| compound | functional | length of the breaking Mo-C bond in the transition state [angstrom] | ν‡ (magnitude of the imaginary frequency, fixed slab) [1/cm] | net adsorbate charge at the transition state from Bader analysis [e] | ZPE correction to the forward barrier [eV] |
|---|---|---|---|---|---|
| the reaction Mo(cyclo[CCHCHCHCH])(Cp)* → Mo(Cp)* + cyclo[CCHCHCHCH]* on Mo(321) | rev-vdW-DF2 | 2.98 | 87 | -0.93 | 0.01 |